First-principles data

Calculations on tetragonal Cu₂GaBS₄ (I-4) with HISS yield a calculated bandgap energy of 3.52 eV.